rev-vdW-DF2 run on As10Te3 in R-3m, at a pressure of 6 GPa finished: average volume per atom = 21.8 Å³/atom